Simulation summary

crystal	system	method	remark	result
amorphous Al2O3 with 7.2×10¹⁴ OH/cm²	reaction O-H* + MoOCl4 → O-MoOCl3* + HCl at a full inhibitor layer of acetylacetone (enol) (bound by Hacac + OH* → C5H7O2* + H2O; 3.6 per nm²), 1.11 nm² cell	HSE06-D3(BJ)//r2SCAN+rVV10	not checked against measurements; from a constrained structure, not a true saddle; one patch of a glass that a learned potential made; the adsorbed precursor is ionized, so this holds only at about one per cell; the slab has a lower form	transition-state energy relative to the adsorbed state 2.15 eV
amorphous Si2N2O with 1.7 NH2, 3.4 OH and 3.4 NH per nm²	reaction N-H* + Ge2H6 → N-GeH3* + GeH4, 1.18 nm² cell	optB88-vdW//r2SCAN+rVV10	r2SCAN+rVV10 missed its lab check on barriers; a higher saddle may lie on the way; an approximate top, which may be no true saddle; its edge-sharing tetrahedra may be unusually reactive; one patch of a glass that a learned potential made; the slab has a lower form	transition-state energy relative to the adsorbed state 1.64 eV; TS energy relative to separated reactants 1.06 eV
H-terminated Si(001)-(2×1)	reaction SiHCl(g) + H* → SiH2Cl* (insertion in a surface bond) at a surface Si atom, 2.36 nm² cell	HSE06-D3(BJ)//r2SCAN+rVV10	not checked against measurements	forward reaction barrier from the adsorbed state 0.29 eV; transition state energy with respect to the isolated reactants -0.86 eV; reverse activation barrier E_a(rev) 1.75 eV
hydroxylated monoclinic HfO2(-111), with 2.3 terminal OH and 2.3 bridging OH per nm²	reaction OH* + EtSH → SEt* + H2O (surface group's replacement), 1.31 nm² cell	RPBE//r2SCAN+rVV10	not checked against measurements; the barrier may be largely the molecule's release from another site	forward reaction barrier from the adsorbed state 0.34 eV; transition state energy with respect to the isolated reactants 0.27 eV; barrier for the back reaction of the adsorbed products 0.27 eV; maximum uphill energy along the full pathway through desorption, from any state to any later one 0.48 eV
Ru(0001) with 4.0 Br per nm² on its terrace	etch step *RuBr + *Br → RuBr2(g) (the Ru is an adatom, and takes Br from the terrace), 1.01 nm² cell	rev-vdW-DF2//r2SCAN+rVV10	not checked against measurements; a higher saddle may lie on the way	forward activation energy 0.44 eV; E_TS − E_products(ads) 0.33 eV
bare W(110)	reaction PhPO3H2 → C6H6O3P* + H* (by O-H scission; PhPO3H2 = phenylphosphonic acid), 1.13 nm² cell	optB88-vdW//r2SCAN+rVV10	r2SCAN+rVV10 missed its lab check on barriers	transition-state energy relative to the adsorbed state 0.13 eV; TS energy relative to separated reactants -3.43 eV
amorphous SiO2 with 4.1×10¹⁴ OH/cm²	reaction O-H* + MoO2Br2 → O-MoOBr2(OH)*, 1.45 nm² cell	r2SCAN+rVV10	this method missed its lab check on barriers; one patch of a glass that a learned potential made; the slab has a lower form	transition-state energy relative to the adsorbed state 0.59 eV; TS energy relative to separated reactants -0.30 eV
Si-terminated Ge(001)-(2×1), clean apart from the reaction site, with Si as the top atomic layer	reaction Cl* + H* → HCl(g) (recombinative desorption) at the two atoms of one dimer (Si-Cl and Si-H), 2.56 nm² cell	HSE06-D3(BJ)//r2SCAN+rVV10	r2SCAN+rVV10 missed its lab check on barriers; no saddle was found	activation energy barrier (E_a) 2.85 eV
uncovered Ir(111) surface	reaction C5H5* → C5H4* + H* (ligand's decomposition on a metal; following CpH → C5H5* + H), 1.02 nm² cell	r2SCAN+rVV10	-	activation energy barrier (E_a) 1.20 eV; reverse activation barrier E_a(rev) 0.39 eV
otherwise H-passivated Ge(110) surface	reaction SiH3* + H* → SiH2* + H2(g) (elimination from an adsorbed fragment; the group's H leaves with the other site's H) at two bonded surface atoms (Ge-SiH3 and Ge-H), 1.36 nm² cell	r2SCAN+rVV10	not checked against measurements	activation energy barrier (E_a) 2.21 eV
clean GaN(0001)-2×2 with Ga adatoms	reaction PH3(g) → PH2* + H* (dissociative adsorption; PH2 goes to the Ga rest atom and H to the Ga adatom) at an adatom and the nearest rest atom (bare Ga and bare Ga), 1.05 nm² cell	rev-vdW-DF2//r2SCAN+rVV10	r2SCAN+rVV10 missed its lab check on barriers	forward reaction barrier from the adsorbed state 0.67 eV; transition state energy with respect to the isolated reactants -0.40 eV; reverse activation barrier E_a(rev) 1.05 eV
bare tetragonal SrTiO3(001), TiO2-ended	etch step NF3(g) → F (on 1 Ti) + NF2 (on 1 Ti), where the NF2 is held only through its F, with no bond from its N to the surface (NF3 breaking its N-F bond), 1.21 nm² cell	HSE06-D3(BJ)//r2SCAN+rVV10	not checked against measurements	intrinsic barrier from the adsorbed state 0.83 eV; TS energy relative to separated reactants 0.42 eV; overall barrier height, max(E_j − E_i) for state j after state i 0.83 eV